Simulation summary

Compound & System & Functional & Remark & ⁷¹Ga quadrupolar coupling constant C_Q [MHz] \\
\hline
amorphous InGaZnO$_{4}$ generated with a cooling rate of 270 K/ps & Ga atom (bonded to 4 O; 3.52 Å from the defect) at interstitial H (charge -1; as a hydroxyl; nearest metals Zn at 2.4 Å, Ga at 2.4 Å, Ga at 2.5 Å, In at 2.7 Å and Zn at 2.7 Å) & HSE06 on r²SCAN geometries & such values missed their lab check; a learned potential made the glass; the structure isn't a minimum in HSE06; it may ionize in a larger cell; metals trap two of the electrons, and in HSE06 such forms are almost never as stable as charge +1 & 10.3 \\